DFT results

4H-SiC, silicon-site scandium paired with interstitial carbon (Sc_{Si}–Cᵢ), 4H polytype, charge -2, spin 1/2, on the quasi-cubic site of Si, about Cs symmetry, nucleus: C with 4 Si at 1.85 to 1.90 Å, 2.89 Å from the atom with the most spin, mean of 2 alike by r2SCAN on HSE06 geometries (remark: in a test radical the isotropic part was over 25% off the all-electron value) => ¹³C isotropic hyperfine parameter a_iso 10.9 MHz, axial component b of the carbon-13 hyperfine tensor (A∥ = a + 2b) 1.23 MHz
cubic diamond (C), substitutional iron atom (Fe_{C}), charge +1, spin 1/2, about D2d symmetry, nucleus: C with 4 C at 1.51 to 1.55 Å, 2.56 Å from the atom with the most spin, mean of 8 alike by PBEsol on HSE06 geometries (remark: not a gapped ground state in this method) => ¹³C isotropic hyperfine parameter a_iso 5.75 MHz, axial component b of the carbon-13 hyperfine tensor (A∥ = a + 2b) 1.26 MHz, site spin magnetisation (Voronoi-cell integration) 0.006 electrons